GaSnBi, film, in (110) orientation,, about 12 Å thick, with Zn for the outermost Ga
functional: r²SCAN
vacuum work function: 4.15 eV

SiO2 (P212121), Zn substituting for Si (site 2 of 2), 1 in 8
functional: PBEsol+U
total magnetization of the cell: 2 μ_B
maximum local spin moment: 0.349 μ_B

tetragonal TiPd$_{6}$Bi (P4/mmm), $\mathrm{V_{Pd}}^{×}$ defect (next to 8 Pd and 4 Ti), 32-atom cell
functional: r²SCAN
average outward relaxation of the first-neighbor shell around the defect: -0.076 angstrom
displacement d$_{max}$ of the most displaced host atom: 0.126 angstrom

orthorhombic Cd$_{2}$OS(110) (Cmc2$_{1}$), 10.5 Å film
functional: HSE06
⟨d$_{NN}$⟩: 2.203 angstrom
film thickness t from the outermost nuclear positions: 9.618 angstrom
minimum interatomic distance: 2.031 angstrom

FeAl6Ge2 (P-62m), (10-10) surface, 11.7 Å film
functional: GGA-PBEsol
calculated bandgap: 0.00 eV

tetragonal ZrCuGe(001) (P4/nmm), 13.3 Å film
functional: GGA-PBEsol
γ$_{surf}$: 2.06 J/m^2

orthorhombic TiNbMo$_{6}$ (Amm2), $\mathrm{Ti_{Nb}}^{×}$ defect, 32-atom cell
functional: HSE06
density of electronic states g(E) within roughly 0.4 eV on either side of the Fermi level: 0.579 states/eV per atom

triclinic YAg$_{9}$Bi$_{2}$ (P-1), $\mathrm{Ag_{Bi}}^{×}$ defect, 36-atom cell, from the pure elements
functional: GGA-PBEsol
energy of formation: 0.40 eV

cubic Ba$_{2}$As (Fm-3m), $\mathrm{V_{As}}^{×}$ defect, 24-atom cell, As-rich
functional: GGA-PBEsol
energy of formation: 3.52 eV

TaMnNiRh5 (Pmmm)
functional: BEEF-vdW
magnetic moment per atom: 0.44 μB/atom

tetragonal Mg$_{2}$PdBi (P4/mmm)
functional: HSE06
density of electronic states g(E) within roughly 0.4 eV on either side of the Fermi level: 0.308 states/eV per atom

InGa2P3 (C2/m), (100) surface, 6.0 Å film
functional: GGA-PBEsol
calculated bandgap: 0.49 eV